DFT results

Task: estimate the transition-state theory on CCSD(T)//PBE0-D3(BJ) result for the gas-phase reaction InMe2(dmp) + H2O → InMe(OH)(dmp) + CH4 (dmp: 3-dimethylaminopropyl) (remark: not checked against measurements; the barrier from the reactants' complex may be much higher).
Answer: log10 of the rate per molecule in s⁻¹ under 100 Pa of the co-reactant (200 °C) -5.8, log10 of the rate per molecule in s⁻¹ under 100 Pa of the co-reactant (300 °C) -4.4 and log10 of the rate per molecule in s⁻¹ under 100 Pa of the co-reactant (400 °C) -3.4

Q: What does r2SCAN molecular dynamics give for one impact of a neutral 25 eV Ar atom on clean Mo(110) (incident along the normal, aimed at a point 0.1 Å from the middle of the widest gap between the top atoms, on a line that passes 1.56 Å from Mo at the top and 1.72 Å from Mo at the top, slab at 0 K) (remark: one trajectory, not a mean)?
A: The greatest depth of the Ar (below the host's highest atom, negative above it) is 0.10 Å, the closest approach of the projectile to any Mo atom is 1.79 Å and the greatest recoil energy of any of the slab's Mo atoms is 5.41 eV.

Task: estimate the LDA on rescaled PBEsol geometries result for the close-packed step with a triangular microfacet (type B) between (111) terraces of Cu [Fm3̄m] (obtained from the unreconstructed stepped (221) surface with single-layer steps and 7.3 Å terraces) (remark: the same calculation in r2SCAN+rVV10 missed its lab check).
Answer: step formation energy per period 326 meV and step formation energy per length 130.8 meV/Å

Task: estimate the r2SCAN on r2SCAN+rVV10 geometries result for a Zr atom (bonded to 4 N, and to Ru of the surface) of intact adsorbed Zr(NMe2)4 on bare Ru(0001) (coverage 0.99 per nm²).
Answer: Bader charge of Zr (ground state) 2.18 e, Bader charge of Zr (with the core hole, counting its charge) 1.92 e and adsorbate's gain of Bader electrons with the core hole (which overstates the charge transfer) 1.02

Task: estimate the DD-RSH-CAM result for C at the N position in anosovite-type Ta₃N₅ (Wyckoff position 4c, coordinated by 4 Ta at an average distance of 2.14 Å) (remark: an unsure finite-size correction; this method missed its lab check).
Answer: transition level above valence band (+5/-1) 1.33 eV and transition level below conduction band (+5/-1) 0.97 eV

Task: estimate the rev-vdW-DF2//r2SCAN+rVV10 result for BCl₃/hydroxylated m-HfO₂(1̄11), OH density 2.3 nm⁻² terminal and 2.3 nm⁻² bridging (molecular adsorption, coverage 0.76 nm⁻²) (remark: not checked against measurements; a bond of the surface opens).
Answer: adsorption energy (negative if bound) -2.06 eV

Q: What does r2SCAN ΔSCF give for an In atom (neighbours O at 2.16, 2.20, 2.24, 2.24 and 2.27 Å; H at 1.90 Å; nearest metal In at 3.27 Å; 1.9 Å from the defect) at an O vacancy holding two H (charge +2; as one H on metal and a hydroxyl; the missing O was bonded to 4 In; nearest metals In at 2.1 Å, In at 2.2 Å, In at 2.3 Å, In at 2.6 Å and In at 3.6 Å) in amorphous oxide of In and Ga in the atomic ratio 2:1 (remark: not checked against measurements; a learned potential made the glass; without the cell's charged background, about 0.2 eV higher per unit of positive charge)?
A: The core-level In 3d binding-energy shift (relative to its element's mean in the defect-free film) is 0.09 eV.

Q: What does r²SCAN give for a Ga atom (bonded to 4 O; 3.88 Å from the defect) at an O vacancy holding one H (charge +1; as H on metal; the missing O was bonded to 1 Ga and 3 Zn; nearest metals Ga at 1.8 Å, Zn at 2.1 Å, Zn at 2.3 Å, Zn at 2.8 Å and Zn at 2.9 Å) in amorphous InGaZnO4 (cooled at 270 K/ps) (remark: not checked against measurements; a learned potential made the glass; without the cell's charged background, about 0.2 eV higher per unit of positive charge; with the core hole its sign may differ)?
A: The initial-state Ga 1s binding-energy shift (relative to its element's mean in the defect-free film) is 0.06 eV and the initial-state Ga 1s binding-energy shift (relative to the same atom without the defect) is 0.07 eV.

Task: estimate the PBE0-D3(BJ)//ωB97X-D3(BJ) result for the gas-phase dissociative ionization e⁻ + CO(OH)2 → HOCO2⁺ (rearranged) + H + 2 e⁻ (parent molecule: carbonic acid) (remark: a structure keeps a stray imaginary mode).
Answer: thermochemical threshold energy at 0 K 16.05 eV

Task: estimate the RPBE//r2SCAN+rVV10 result for the reaction Ga* + 3 F* + 3 Al(CH3)3(g) → Ga vacancy + Ga(CH3)3(g) + 3 AlF(CH3)2(g) at a top Ga atom (originally bonded to 5 F) on amorphous-state GaF₃ (A = 1.39 nm² per surface cell) (remark: r2SCAN+rVV10 missed its lab check on which materials etch; one site of one small amorphous model).
Answer: overall reaction energy per atom removed -1.63 eV

Q: What does PBEsol ΔSCF on r2SCAN+rVV10 geometries give for a C atom (in C11H24N3Zr; bonded to 3 H and N; C-N 1.47 Å; one of 4 alike) of reacted ZrCp(NMe2)3 (turned into C11H24N3Zr (with H from the slab, on O)) on Si(100)(2×1) with 0.5 ML OH and 0.5 ML H paired on each dimer, with OH confined to one side of the row (coverage = 0.85/nm2) (remark: its lab check passed, but had no case like this; other products may be lower)?
A: The core-level C 1s binding energy (from the vacuum level of the adsorbate-free surface, calibrated to one measured line) is 290.27 eV.

Q: What does HSE06 give for the vanadium substitutional V_Hf in free-standing ML 1T-HfS₂?
A: The most stable charge with Fermi level in mid gap is -1 e, the highest stable charge is 0.00 e and the lowest stable charge is -1 e.

Task: estimate the ωB97M-V//ωB97X-D3(BJ) result for the gas-phase dissociative electron attachment e⁻ + NbEtCl4 → NbEtCl3⁻ + Cl (remark: not checked against measurements).
Answer: thermochemical threshold energy at 0 K 0.95 eV

Q: What does scalar-relativistic r2SCAN give for an isolated neutral F–In atom pair (spin-polarized (unrestricted), lowest state found)?
A: The expectation value of S² (1.1 Å apart) is 0.00, the expectation value of S² (1.2 Å apart) is 0.00, the expectation value of S² (1.3 Å apart) is 0.00, the expectation value of S² (1.4 Å apart) is 0.00, the expectation value of S² (1.5 Å apart) is 0.00 and the expectation value of S² (1.6 Å apart) is 0.00.

Task: estimate the HSE06 result for Si on Ga's site next to interstitial O in β-Ga2O3 [C2/m] (charge 0, spin 1/2, on the Ga site with 4 O at a mean 1.84 Å, about C1 symmetry, nucleus: O with 1 Si at 1.76 Å, 2 Ga at 1.92 to 2.02 Å and 1 O at 2.01 Å, 2.01 Å from the atom with the most spin) (remark: this charge is never the stable one; the sign means little, as η is near 1).
Answer: quadrupole coupling eQVzz/h of ¹⁷O -2.29 MHz and field-gradient asymmetry η 0.94

Q: What does transition-state theory on HSE06-D3(BJ)//r2SCAN+rVV10 give for the reaction [C4H7O2]* + HfCl4 → Cl* + [C4H7O2]HfCl3 at a full inhibitor layer of butanoic acid (bound by nPrCOOH + OH* → C4H7O2* + H2O; 3.4 per nm²) on amorphous SiO₂ surface bearing 4.1 OH groups per nm² (cell footprint 1.45 nm², gas pressure set to 10 Pa) (remark: not checked against measurements; an unconfirmed saddle; one patch of a glass that a learned potential made; the slab has a lower form; with estimated vibrations)?
A: The Arrhenius activation energy of the reaction from the adsorbed state (250 °C) is 1.61 eV, the log10 of the rate constant of the reaction from the adsorbed state in s⁻¹ (250 °C) is -2.4, the log10 of the reverse rate constant in s⁻¹ (250 °C) is 1.3 and the log10 of the reaction probability per collision (250 °C) is -4.4.